Calculated properties

- tetragonal NbMo2CrN2 (#99): PBEsol+SOC total magnetic moment per atom 0.29 μB/atom
- CoNiCu5 (C2/c): r²SCAN total magnetic moment per atom 0.30 μB/atom
- tetragonal U2SbN2 (#139), (1 0 1) facet, 7.3 Å slab: PBEsol total magnetic moment per atom 0.60 μB/atom
- monoclinic Mn4GaAl5 (#12): r²SCAN total magnetic moment per atom 1.15 μB/atom
- cubic TaRuFeAl (#216), (1 1 0) facet, 4.2 Å slab: PBEsol total magnetic moment per atom 0.10 μB/atom
- CrRu5Si4 (P4/mmm): PBEsol (remark: not the ground state) total magnetic moment per atom 0.19 μB/atom
- rutile VO2 (#136), (1 0 1) facet, 4.8 Å slab: PBEsol+SOC total magnetic moment per atom 0.33 μB/atom
- CoBr2 (P-3m1): vdW-DF-cx+U+SOC total magnetic moment per atom 1.00 μB/atom